Crystal  System  Functional  Remark  Imaginary vibrational frequency along the pathway with the membrane atoms frozen [cm^-1]
one Ne atom on free-standing monolayer 1H-WS2 with a vacancy of one W and three of its S neighbours (cut from the upper face)  at the top of the permeation barrier  r2SCAN+rVV10  the defect has reconstructed, with an atom moved to another site; within the noise  19